DFT results

According to RPBE//rev-vdW-DF2, the reaction Ru(cymene)(tmm)* → Ru(cymene)* + tmm* on Ru(0001) precovered with 7.5 CO per nm² (1.59 nm² cell, cymene: p-cymene, tmm: trimethylenemethane) (remark: the path may rise further; any barrier to entering the layer is left out; only an estimate, as no saddle converged) has a transition-state energy relative to the gas-phase reactant of 3.29 eV.